Computed values

When a perovskite cell of 8 BaTiO$_{3}$ units with co-substitution of 1 Ti by Y and 1 O by F (space group P1, fully optimized lattice, most stable atomic arrangement found) is calculated with r2SCAN+rVV10 (remark: not checked against measurements), the Δr$_{max}$(Ti) from the ideal site is 0.25 Å.